First-principles data

- SnAu2U (space group R-3m): GGA-PBEsol lattice parameter along the a axis 4.915 Å, unit-cell edge length c 12.00 Å, density 14.89 g/cc, average nearest-neighbor distance 2.992 Å
- LaBiAl2O6 (space group P-3m1): GGA-PBEsol calculated minimum vertical band gap 2.472 eV
- B4BiAsSb2 (space group Amm2): HSE distance from As to its farthest first-shell neighbor 2.195 Å
- PtCo4Mn3 (space group P-4m2): SevenNet-0 (machine-learned potential) lowest optical phonon frequency at Γ (imaginary shown as negative) 68.40 cm-1
- pyrite-type lead dioxide: AM05 shear modulus (VRH average) 58.82 GPa, Young's modulus E in the Hill approximation 155.5 GPa, single-crystal elastic constant C11 210.5 GPa, single-crystal elastic constant C12 113.4 GPa, single-crystal elastic constant C44 66.85 GPa, Poisson's ratio (Voigt–Reuss–Hill average) 0.322
- Fe15Pt (space group Pm-3m): GGA-PBEsol density of states within about 0.4 eV of the Fermi energy 0.903 states/eV per atom, near-E_F spin polarization 16.40 %, largest local spin magnetic moment μ_spin 2.361 Bohr magnetons
- Al3PtRh2Hf3 (space group P-62m): SevenNet-0 (machine-learned potential) (remark: doubtful: it relaxed to a cell whose proportions differ from the given one's by over 8%) bulk modulus K 159 GPa
- Mo3WSe8 (space group P-6m2): DFT-LDA (remark: doubtful: it includes the strain energy of another functional's geometry) E_form -0.69 eV per atom
- Pd3NiGe4 (space group Pm): r²SCAN E_form -0.37 eV per atom
- Si5S6 (space group C2/m): r²SCAN volume 18.1 Å³ per atom
- Sn2Pd2AgNi (space group P3m1): HSE density of states within about 0.2 eV of the Fermi energy 0.244 states/eV per atom
- InLaH6 (space group R-3m): r²SCAN density of states within about 0.2 eV of the Fermi energy 0.078 states/eV per atom
- Ti3GeO (space group Pm-3m): TM density of states within about 0.2 eV of the Fermi energy 1.100 states/eV per atom, near-E_F spin polarization 3.10 %, largest local spin magnetic moment μ_spin 0.566 Bohr magnetons
- Co3Rh2 (space group I4/mmm): MACE-MPA-0 (machine-learned potential) bulk modulus K 228 GPa
- LiRu2Nb (space group Fm-3m): DFT-LDA density of states within about 0.2 eV of the Fermi energy 0.814 states/eV per atom, mean magnitude of the group velocity on the Fermi surface 3.782 10⁵ m/s
- TiSnO4 (space group Cc): r²SCAN CBM effective mass 3.71 m_e
- C10Br8N2 (space group P2_1/c), at a pressure of 1 GPa: rVV10 volume 19.0 Å³ per atom
- NiCo2Si2 (space group R3m): AM05 (remark: doubtful: it includes the strain energy of another functional's geometry) E_form -0.57 eV per atom
- Al2FeHf4O (space group P-3m1): GGA-PBEsol E_form -0.75 eV per atom
- C16H11IO (space group P1): PET-OMAD-S+D3(BJ) (machine-learned potential) volume 10.3 Å³ per atom
- TaAl2KO6 (space group R-3): r²SCAN CBM effective mass 1.36 m_e
- SbGa4PAs4 (space group R3m): GGA-PBEsol volume 23.9 Å³ per atom
- Au2N4TeSe (space group P1): r2SCAN+D3(BJ) (remark: doubtful: two programs disagree under rev-vdW-DF2) b lattice parameter 6.344 Å
- KF (space group Fm-3m): LDA (VWN) CBM effective mass 0.53 m_e